## interstitial oxygen near the interface between amorphous Al$_{2}$O$_{3}$ and bixbyite In$_{2}$O$_{3}$(001), 0.0 Å into the amorphous Al2O3 from interface 2, bonded to 2 Al + 1 O at charge +2, bonded to 4 In at charge -2
HSE06 results
remark: one site in one model; a metastable level; the defect moves or rebonds away from this site; its depth differs with its charge; this method missed its lab check
transition level above valence band of bixbyite In2O3 (-1/-2): 2.13 eV
transition level below conduction band of bixbyite In2O3 (-1/-2): 0.48 eV
transition level above valence band of amorphous Al2O3 (-1/-2): 1.66 eV
transition level below conduction band of amorphous Al2O3 (-1/-2): 3.78 eV